{"compound": "single Ca adatom on a free-standing h-BN monolayer containing a divacancy", "system": "at the first-order saddle point of the penetration path", "method": "r²SCAN+rVV10", "sheet distortion energy (E_dist) [eV]": 2.01}
{"compound": "free-standing monolayer h-BN with a four-atom hole (one N and its three neighbours) whose 6 rim atoms each carry one H, plus one adsorbed Sn atom", "system": "at the first-order saddle point of the penetration path", "method": "r²SCAN+rVV10", "sheet distortion energy (E_dist) [eV]": 0.99}
{"compound": "one Ni atom on free-standing monolayer 1H-MoS2 with two neighbouring empty S columns", "system": "at the transition state for passing through", "method": "r²SCAN+rVV10", "sheet distortion energy (E_dist) [eV]": 2.60}
{"compound": "V on pristine free-standing 1L h-BN (single atom)", "system": "at the first-order saddle point of the penetration path", "method": "r²SCAN+rVV10", "sheet distortion energy (E_dist) [eV]": 11.92}
{"compound": "one Al atom on free-standing monolayer 1H-TaS2 with one S vacancy in the upper face", "system": "at the transition state for passing through", "method": "rev-vdW-DF2", "sheet distortion energy (E_dist) [eV]": 3.50}
{"compound": "single Ru atom on free-standing monolayer 1H-WSe2 with one Se of the top layer substituted by O", "system": "at the first-order saddle point of the penetration path", "method": "r²SCAN+rVV10", "sheet distortion energy (E_dist) [eV]": 6.02}
{"compound": "single Nb atom on free-standing monolayer 1H-WS2 with a V_WS3 vacancy complex (one W and three neighbouring S, cut from the upper face)", "system": "at the first-order saddle point of the penetration path", "method": "r²SCAN+rVV10", "sheet distortion energy (E_dist) [eV]": 1.17}
{"compound": "lone tantalum atom on a free-standing one-layer 1H-NbS2 membrane with one vacant S column (two S atoms missing)", "system": "at the first-order saddle point of the penetration path", "method": "rev-vdW-DF2", "sheet distortion energy (E_dist) [eV]": 2.61}